First-principles data

an O vacancy near the interface of GeO2 on Ge(001) (4.9 Å into the amorphous GeO2 from interface 2, at a site bonded to 2 Ge) was studied in TASK (remark: one site in one model; shallow levels aren't counted), where its most stable defect charge state with the Fermi energy at the top of the germanium valence band equals 0.00 e and its q(EF = EC), Ge equals -2 e.